With r2SCAN+rVV10, we obtain for the band of the bend of SiH bonded to C and two Si (mixed with the skeletal bend at C bonded to four Si; C-Si stretch of SiH bonded to C and two Cl; the higher in wavenumber of 2 such; one mode per cell) at the reacting site after the step SiH2Cl2(g) → SiHCl2* + H* (at the two atoms of one dimer (bare Si and bare C)) on bare Si(001) slab with the (2×1) reconstruction (2.4 nm² surface cell) (remark: not checked against measurements; this method's intensities are noisy on Si and Ge, and weak ones by twofold or more; the product may have lower forms) an infrared intensity (per cell, field normal to the surface) of 3.4 km/mol.